PBEsol predicts that an SnS-type monolayer of SnGeS2 (Ge and S above, Sn and S below) (uniform polarization reversal at fixed lattice) (remark: not checked against measurements) has a switching energy barrier of 76.16 meV per 4-atom cell.